Calculated properties

When Ga1 Ni1 Sc2 [P4/mmm] is calculated with DFT (PBEsol), the ΔHf is -0.58 eV atom⁻¹.
When Br2 Cl4 In1 Li1 Na2 [P1] is calculated with vdW-DF-cx (remark: doubtful: it includes the strain energy of another functional's geometry), the ΔHf is -1.62 eV atom⁻¹.
We ran mBEEF on WRuAl [P3112] and found that its DOS near EF (about ±0.2 eV) is 0.609 states/eV per atom.
When Hf1 S2 Te2 Zr1 [Cm] is calculated with rVV10 (remark: without LO-TO splitting), the top zone-centre optical mode is 294 cm-1.
When GaVO4 [Cmcm] is calculated with PBEsol+DMFT, the largest long-lived d-shell local moment in the paramagnetic state is 0.030 Bohr magnetons and the maximum equal-time d-shell moment is 1.474 Bohr magnetons.
When chalcopyrite CuInSe₂ [I-42d] (+1.6% axial strain along [110] at fixed cross-section) is calculated with DFT (r2SCAN), the calculated band gap is 0.00 eV. In the lab, unstrained CuInSe2 (chalcopyrite, I-42d) shows a band gap of 1.04 eV.
We ran HSEsol+SOC on Cu2 Se3 Sn1 Te1 Zn1 [Cm] (-2.4% isotropic strain within the (001) plane) (remark: doubtful) and found that its calculated band gap is 0.36 eV.
When Al2 As1 P1 [P3m1] (uniaxial strain ε = -1.5% along [0001]) is calculated with PBEsol on HSE06 bands with spin–orbit coupling, the directionally averaged electron mobility at room temperature is 300.8 cm² V⁻¹ s⁻¹, the μe along the stress axis at room temperature is 115.1 cm² V⁻¹ s⁻¹, the mean electron mobility transverse to the applied stress at room temperature is 393.6 cm² V⁻¹ s⁻¹, the Tr(μh)/3 at room temperature is 215.2 cm² V⁻¹ s⁻¹, the hole mobility along the stress direction at room temperature is 98.10 cm² V⁻¹ s⁻¹ and the mean transverse hole mobility μh (⊥ loading axis, T = 300 K) is 273.7 cm² V⁻¹ s⁻¹.